DFT results

formula; space group; case; theory; remark; surface energy [J/m²]
Pt4Ta3; I4/mmm, No. 139; (110) surface, film thickness 11.9 Å; WC; doubtful: it includes the strain energy of another functional's geometry; 2.24
Rh2FeTi3; P4/mmm, No. 123; (101) surface, film thickness 11.2 Å; OFR2; doubtful: it includes the strain energy of another functional's geometry; 2.52
CrWB; Immm, No. 71; (100) surface, film thickness 4.6 Å; hybrid DFT (HSE06); doubtful: it includes the strain energy of another functional's geometry; 4.42
AgGdSi; P-62m, No. 189; (10-10) surface, film thickness 12.1 Å; HSEsol; doubtful: it includes the strain energy of another functional's geometry; 1.62
AlNiGe; F-43m, No. 216; (110) surface, film thickness 3.9 Å; DFT (r2SCAN); -; 1.45
ZrNbNiSi2; C2/m; (001) surface, 8.2 Å film; DFT (r2SCAN); -; 2.06
Mo8Ta3; C2/m, No. 12; (100) surface, film thickness 11.3 Å; PET-MAD-S 1.6 (machine-learned potential); -; 3.49
LuPO4; I41/a, No. 88; (001) surface, film thickness 11.0 Å; SevenNet-0+D3(BJ) (machine-learned potential); -; 1.02
BaPd2Ga; P63/mmc; (10-10) surface, 11.4 Å film; DFT (PBEsol); -; 1.20
Rh3NiGa2; P-3m1; (11-20) surface, 4.2 Å film; hybrid DFT (HSE06); doubtful: it includes the strain energy of another functional's geometry; 1.94
AlAuNiZr; P-3m1, No. 164; (10-10) surface, film thickness 7.4 Å; PET-MAD-S 1.6 (machine-learned potential); -; 2.12
WVGe4; P4/mmm, No. 123; (110) surface, film thickness 9.3 Å; PET-OMat-S (machine-learned potential); -; 1.44
Ag4Au3; C2/m, No. 12; (100) surface, film thickness 12.3 Å; DFT (r2SCAN); -; 1.04
HgK2Te2; C2/m, No. 12; (010) surface, film thickness 10.6 Å; DFT (PBEsol); -; 0.13
Zr3RuFe2; P4/mmm; (101) surface, 9.0 Å film; DFT (r2SCAN); doubtful; 2.22
BiSrO3; R-3, No. 148; (11-20) surface, film thickness 12.2 Å; DFT (r2SCAN); -; 0.58
Si4C; I41/amd, No. 141; (101) surface, film thickness 10.4 Å; Tersoff (force field); -; 1.29
ScCsGeBr6; P312, No. 149; (11-20) surface, film thickness 7.0 Å; DFT (PBEsol); -; 0.11
MoNaF6; Fm-3m, No. 225; (001) surface, film thickness 8.3 Å; SCAN+rVV10; doubtful: it includes the strain energy of another functional's geometry; 0.04
Ta3W2C5; Immm; (010) surface, 6.6 Å film; r²SCAN+D3(BJ); doubtful: it includes the strain energy of another functional's geometry; 1.96
SnPd6La2; P-3m1, No. 164; (10-10) surface, film thickness 9.9 Å; rev-vdW-DF2; -; 1.40
UB12; Fm-3m; (001) surface, 3.7 Å film; PET-OMat-S (machine-learned potential); -; 3.35
In2Rh; P-62m, No. 189; (10-10) surface, film thickness 19.2 Å; HISS; doubtful: it includes the strain energy of another functional's geometry; 1.10
ZnCaAs; C2/m, No. 12; (100) surface, film thickness 9.8 Å; PET-MAD-S 1.6 (machine-learned potential); -; 0.97
VGeO4; I41md, No. 109; (110) surface, film thickness 4.4 Å; LDA+U; doubtful: it includes the strain energy of another functional's geometry; 1.58
AgMg5Ba6; Cmmm, No. 65; (100) surface, film thickness 9.0 Å; r²SCAN+SOC; doubtful: it includes the strain energy of another functional's geometry; 0.45
chalcopyrite ZnGeN2; -; (110) surface, film thickness 6.4 Å; DFT (PBEsol); -; 1.85
Ag6Au2Mn; C2/m, No. 12; (001) surface, film thickness 6.0 Å; DFT (PBEsol); -; 1.12
Ag2Zn2Sn; P4/mbm; (100) surface, 7.8 Å film; DFT (r2SCAN); -; 0.61
HfZrCoNi; Amm2; (110) surface, 6.3 Å film; PET-OMat-S (machine-learned potential); -; 1.65
BiInAg; Immm, No. 71; (001) surface, film thickness 11.7 Å; r²SCAN+D4; -; 0.75
ScNiGe; Pnma; (010) surface, 4.0 Å film; DFT (r2SCAN); -; 1.78